## hafnon (HfSiO₄), P-Ti pair (PSi–TiHf), charge -2, spin 1/2, about C1 symmetry, nucleus: Ti with 7 O at 2.05 to 2.55 Å, part of the defect and with the most spin
PBEsol on HSE06 geometries results
remark: transition-metal guests' couplings missed their lab check; much of the isotropic part may be the PAW potential's error; the orbital term is left out, and may be large
isotropic ⁴⁷Ti hyperfine coupling a: 39.2 MHz

## anatase TiO₂ (space group I4₁/amd), Mg-N pair (MgTi–NO), charge 0, spin 1/2, about Cs symmetry, nucleus: Ti with 5 O at 1.77 to 2.06 Å and 1 N at 2.02 Å, 2.02 Å from the atom with the most spin
PBEsol on HSE06 geometries results
isotropic ⁴⁷Ti hyperfine coupling a: 3.55 MHz
axial ⁴⁷Ti hyperfine coupling b (A∥ = a + 2b): 0.53 MHz
net spin on the atom (in its Voronoi cell): 0.015 electrons